Calculated properties

According to PET-OMat-S (machine-learned potential), Ba2MnWO6 (No. 139) (remark: not the ground state) has a mean atomic volume of 14.5 Å3/atom. At the r²SCAN level, Sr3Mg2P4 (No. 12) (-1% biaxial strain in the (100) plane) shows a mean atomic volume of 24.1 Å3/atom.